First-principles data

compound; symmetry; system; method; remark; result
enargite-type copper selenophosphate; -; hydrogen at an interstitial site (H_i); r²SCAN, against HSE06's band edges; -; "defect donor level below the conduction band edge 0.52 eV; acceptor level position above Ev 0.54 eV; deepest defect level measured from the nearest band edge 0.52 eV; formation energy of H_i⁺ at the VBM relative to H2 gas 1.26 eV"
In2CdMgI6; P21/m, No. 11; hydrogen at an interstitial site (H_i); r²SCAN+rVV10, against HSE06's band edges; -; "defect donor level below the conduction band edge 1.09 eV; acceptor level position above Ev 1.28 eV; deepest defect level measured from the nearest band edge 1.09 eV; defect formation energy of interstitial hydrogen in the +1 charge state for EF at the top of the valence band 0.59 eV"
Sc2BaTe4; Pnma, No. 62; hydrogen at an interstitial site (H_i); r²SCAN+rVV10, against HSE06's band edges; -; "defect donor level below the conduction band edge 0.50 eV; acceptor level position above Ev 0.53 eV; deepest defect level measured from the nearest band edge 0.50 eV; defect formation energy of interstitial hydrogen in the +1 charge state for EF at the top of the valence band 1.37 eV"
reidite (zirconium(IV) silicate); -; silver at an interstitial site (Ag_i); r²SCAN, against HSE06's band edges; -; "defect donor level below the conduction band edge 0.55 eV; deepest defect level measured from the nearest band edge 1.78 eV; acceptor level position above Ev 5.43 eV"
B3As2P; Cmc21; interstitial H; r²SCAN, against HSE06's band edges; -; "defect donor level below the conduction band edge 1.37 eV; acceptor level position above Ev 0.71 eV; deepest defect level measured from the nearest band edge 0.71 eV; defect formation energy of interstitial hydrogen in the +1 charge state for EF at the top of the valence band 2.63 eV"
NbZrScSi3O12; I41md, No. 109; hydrogen at an interstitial site (H_i); r²SCAN, against HSE06's band edges; -; "defect donor level below the conduction band edge 0.81 eV; deepest defect level measured from the nearest band edge 0.81 eV; formation energy of H_i⁺ at the VBM relative to H2 gas -2.06 eV"
α-PbO2-type tin(IV) oxide; Pbcn, No. 60; manganese incorporated on the tin sublattice (Mn_Sn); r²SCAN, against HSE06's band edges; -; "defect donor level below the conduction band edge 2.16 eV; depth of the deepest energy level introduced by manganese 0.98 eV"
K2PdSb2; Cmcm; interstitial H; r²SCAN, against HSE06's band edges; -; "defect donor level below the conduction band edge 0.26 eV; acceptor level position above Ev 0.94 eV; deepest defect level measured from the nearest band edge 0.26 eV; formation energy of H_i⁺ at the VBM relative to H2 gas 0.41 eV"
neodymium aluminum oxide; Imma, No. 74; potassium at an interstitial site (K_i); r²SCAN, against HSE06's band edges; 4f levels left out; "defect donor level below the conduction band edge 0.81 eV; deepest defect level measured from the nearest band edge 0.81 eV"
trirutile zinc tantalate; -; ruthenium at an interstitial site (Ru_i); r²SCAN, against HSE06's band edges; -; "defect donor level below the conduction band edge 0.81 eV; deepest defect level measured from the nearest band edge 2.13 eV"
ZrPtBa3Se3S3; Cc, No. 9; potassium incorporated on the barium sublattice (K_Ba); r²SCAN, against HSE06's band edges; -; "defect donor level below the conduction band edge 2.03 eV; acceptor level position above Ev 0.39 eV; deepest defect level measured from the nearest band edge 0.39 eV; acceptor-related photoluminescence band maximum ħω_max 1.41 eV; classical carrier capture barrier ΔEb 1.01 eV"
BeGeAs2; Pca21, No. 29; hydrogen at an interstitial site (H_i); r²SCAN, against HSE06's band edges; -; "defect donor level below the conduction band edge 0.64 eV; acceptor level position above Ev 0.62 eV; deepest defect level measured from the nearest band edge 0.62 eV; defect formation energy of interstitial hydrogen in the +1 charge state for EF at the top of the valence band 1.56 eV"
ScCu2YTeSe3; P63mc, No. 186; hydrogen at an interstitial site (H_i); r²SCAN, against HSE06's band edges; -; "defect donor level below the conduction band edge 1.10 eV; deepest defect level measured from the nearest band edge 0.17 eV; acceptor level position above Ev 0.17 eV; defect formation energy of interstitial hydrogen in the +1 charge state for EF at the top of the valence band 1.71 eV"
Cu2Hg2Be3SiTe8; C2; interstitial H; r²SCAN, against HSE06's band edges; -; "defect donor level below the conduction band edge 0.49 eV; acceptor level position above Ev 0.16 eV; deepest defect level measured from the nearest band edge 0.16 eV; defect formation energy of interstitial hydrogen in the +1 charge state for EF at the top of the valence band 1.37 eV"
Be3MgSe4; P-4m2, No. 115; arsenic incorporated on the selenium sublattice (As_Se); r²SCAN, against HSE06's band edges; -; "defect donor level below the conduction band edge 3.18 eV; depth of the impurity acceptor level above the top of the valence band 1.51 eV; deepest defect level measured from the nearest band edge 1.51 eV"
BeCN2; Pna21, No. 33; hydrogen at an interstitial site (H_i); r²SCAN, against HSE06's band edges; -; "defect donor level below the conduction band edge 3.14 eV; acceptor level position above Ev 3.77 eV; deepest defect level measured from the nearest band edge 3.14 eV; formation energy of H_i⁺ at the VBM relative to H2 gas 0.62 eV"
Zn3Na4Se5; Pnma, No. 62; arsenic incorporated on the selenium sublattice (As_Se); r²SCAN, against HSE06's band edges; -; "defect donor level below the conduction band edge 2.00 eV; deepest defect level measured from the nearest band edge 1.03 eV; acceptor level position above Ev 1.03 eV; classical carrier capture barrier ΔEb 0.33 eV"
CuNa2Sb; Cmcm, No. 63; hydrogen at an interstitial site (H_i); r²SCAN+rVV10, against HSE06's band edges; -; "defect donor level below the conduction band edge 0.60 eV; acceptor level position above Ev 0.74 eV; deepest defect level measured from the nearest band edge 0.38 eV; defect formation energy of interstitial hydrogen in the +1 charge state for EF at the top of the valence band 0.82 eV"
T2-Al2MgC2; -; boron incorporated on the carbon sublattice (B_C); r²SCAN+rVV10, against HSE06's band edges; -; "defect donor level below the conduction band edge 2.24 eV; acceptor level position above Ev 0.63 eV; deepest defect level measured from the nearest band edge 0.63 eV; acceptor-related photoluminescence band maximum ħω_max 1.49 eV; classical carrier capture barrier ΔEb 1.49 eV"
Ga8AgLi7Te16; P-4, No. 81; hydrogen at an interstitial site (H_i); r²SCAN, against HSE06's band edges; -; "defect donor level below the conduction band edge 1.17 eV; acceptor level position above Ev 1.12 eV; deepest defect level measured from the nearest band edge 1.12 eV; defect formation energy of interstitial hydrogen in the +1 charge state for EF at the top of the valence band 0.79 eV"
MoW2Cl6; Cmce, No. 64; hydrogen at an interstitial site (H_i); r²SCAN+rVV10, against HSE06's band edges; -; "defect donor level below the conduction band edge 1.74 eV; acceptor level position above Ev 2.09 eV; deepest defect level measured from the nearest band edge 1.74 eV; defect formation energy of interstitial hydrogen in the +1 charge state for EF at the top of the valence band 0.26 eV"
Zn3Cs2S4; Ibam, No. 72; phosphorus incorporated on the sulfur sublattice (P_S); r²SCAN, against HSE06's band edges; -; "defect donor level below the conduction band edge 2.76 eV; depth of the impurity acceptor level above the top of the valence band 1.53 eV; deepest defect level measured from the nearest band edge 1.53 eV"
Li3AsO4; Pmn21; N on O's site; r²SCAN+rVV10, against HSE06's band edges; -; "defect donor level below the conduction band edge 5.01 eV; acceptor level position above Ev 3.53 eV; deepest defect level measured from the nearest band edge 3.02 eV; acceptor-related photoluminescence band maximum ħω_max 2.36 eV; classical carrier capture barrier ΔEb 1.19 eV"
Al3GaN4; Pmn21, No. 31; lithium at an interstitial site (Li_i); a hydrogen-like model (on r²SCAN's band mass); a hydrogen-like estimate; "defect donor level below the conduction band edge 0.06 eV; deepest defect level measured from the nearest band edge 0.06 eV"